Simulation summary

Be1 Cu2 Se4 Si1 (space group I-4) / HSE06 with spin-orbit coupling where it matters, averaged at 300 K, over all directions / HSE06 mean hole effective mass m_h* 0.62 m_e